Calculated properties

HSE06 on r2SCAN geometries gives an O atom (bonded to 1 Ga and 3 Zn; 2.87 Å from the defect) at an O vacancy holding one H (charge -1; as H on metal; the missing O was bonded to 1 In and 3 Zn; nearest metals Zn at 1.6 Å, Zn at 1.8 Å, In at 2.0 Å, Zn at 2.1 Å and Zn at 3.5 Å) in amorphous InGaZnO_x (In/Ga/Zn molar ratio 1/1/4) (remark: such values missed their lab check; a learned potential made the glass; it may ionize in a larger cell; metals trap two of the electrons, and in HSE06 such forms are almost never as stable as charge +1) a ¹⁷O QCC (C_Q) of -2.81 MHz.
LAK on r2SCAN geometries predicts that an O atom (bonded to 3 In and 1 Zn at 2.00 to 2.49 Å) in low-density amorphous InGaZnO4 (5.53 g/cm³) (no defects, quench #1) (remark: such values missed their lab check; a learned potential made the glass) has a ¹⁷O QCC (C_Q) of -2.35 MHz.
r2SCAN with semicore states predicts that an O atom (bonded to 3 In at 2.05 to 2.15 Å) in amorphous form of In2O3 (no defects, quench #1) (remark: such values missed their lab check; a learned potential made the glass) has a ¹⁷O QCC (C_Q) of 5.20 MHz.
LAK on r2SCAN geometries predicts that an O atom (bonded to 4 Zn at 1.92 to 2.12 Å) (the higher in coupling of 2 such) in amorphous In-Zn oxide (In:Zn = 1:5) (defect-free, quenched sample 1) (remark: such values missed their lab check; a learned potential made the glass) has a ¹⁷O QCC (C_Q) of 2.89 MHz.
r²SCAN gives an O atom (bonded to 2 In and 1 Ga; 2.64 Å from the defect) at interstitial H (charge -1; as a hydroxyl; nearest metals In at 2.6 Å, In at 2.7 Å, In at 3.0 Å, Zn at 3.0 Å and In at 3.2 Å) in amorphous InGaZnO_x (In/Ga/Zn molar ratio 4/2/3) (remark: such values missed their lab check; a learned potential made the glass; metals trap two of the electrons, and in HSE06 such forms are almost never as stable as charge +1) a ¹⁷O QCC (C_Q) of 5.72 MHz and an EFG asymmetry parameter η of 0.24.
HSE06 on r2SCAN geometries predicts that an O atom (bonded to 2 In and 1 Zn; 3.56 Å from the defect) at an O vacancy holding two H (charge 0; as two H on metals; the missing O was bonded to 2 In and 1 Ga; nearest metals In at 1.8 Å, Ga at 1.8 Å, In at 2.3 Å, Ga at 3.1 Å and Ga at 3.2 Å) in amorphous InGaZnO_x (In/Ga/Zn molar ratio 1/3/2) (remark: such values missed their lab check; a learned potential made the glass) has a ¹⁷O QCC (C_Q) of 6.41 MHz.
r²SCAN gives an O atom (bonded to 1 Ga and 2 Zn at 1.82 to 1.94 Å) in amorphous gallium zinc oxide with an atomic Ga:Zn ratio of 1:2 (no defects, quench #1) (remark: such values missed their lab check; a learned potential made the glass; the sign means little, as η is near 1) a ¹⁷O QCC (C_Q) of -4.92 MHz and an EFG asymmetry parameter η of 0.91.
r²SCAN gives an O atom (bonded to 1 Ga and 3 Zn; 3.51 Å from the defect) at interstitial H (charge -1; as a hydroxyl; nearest metals Zn at 2.4 Å, Zn at 2.4 Å, Zn at 2.6 Å, Ga at 2.7 Å and Ga at 2.8 Å) in amorphous InGaZnO_x (In/Ga/Zn molar ratio 1/3/6) (remark: such values missed their lab check; a learned potential made the glass; metals trap two of the electrons, and in HSE06 such forms are almost never as stable as charge +1; includes a lasting rearrangement of the glass) a ¹⁷O QCC (C_Q) of 2.77 MHz and an EFG asymmetry parameter η of 0.78.
r2SCAN with semicore states predicts that an O atom (bonded to 1 In, 1 Ga and 1 Zn at 1.82 to 2.06 Å) in amorphous InGaZnO_x (In/Ga/Zn molar ratio 2/1/2) (no defects, quench #1) (remark: such values missed their lab check; a learned potential made the glass; the sign means little, as η is near 1) has a ¹⁷O QCC (C_Q) of 5.03 MHz.
r²SCAN predicts that an O atom (bonded to 2 Ga and 1 Zn; 2.48 Å from the defect) at interstitial H (charge -1; as a hydroxyl; nearest metals Ga at 2.3 Å, In at 2.4 Å, In at 2.4 Å, Zn at 2.5 Å and Ga at 2.5 Å) in amorphous InGaZnO_x (In/Ga/Zn molar ratio 2/2/1) (remark: such values missed their lab check; a learned potential made the glass; it may ionize in a larger cell; metals trap two of the electrons, and in HSE06 such forms are almost never as stable as charge +1) has a ¹⁷O QCC (C_Q) of 5.48 MHz and an EFG asymmetry parameter η of 0.45.
HSE06 on r2SCAN geometries predicts that an O atom (bonded to 1 In and 3 Zn at 1.98 to 2.14 Å) in amorphous In-Zn oxide (In:Zn = 1:1) (defect-free, quenched sample 2) (remark: such values missed their lab check; a learned potential made the glass) has a ¹⁷O QCC (C_Q) of -2.22 MHz.
LAK on r2SCAN geometries gives an O atom (bonded to 3 In and 1 Zn; to 2 In and 1 Zn without the defect; 3.54 Å from the defect) at an O vacancy (charge +2; the missing O was bonded to 4 In; nearest metals In at 2.3 Å, In at 2.5 Å, In at 2.6 Å, In at 2.7 Å and Zn at 3.2 Å) in amorphous In-Zn oxide (In:Zn = 5:1) (remark: such values missed their lab check; a learned potential made the glass) a ¹⁷O QCC (C_Q) of 3.63 MHz.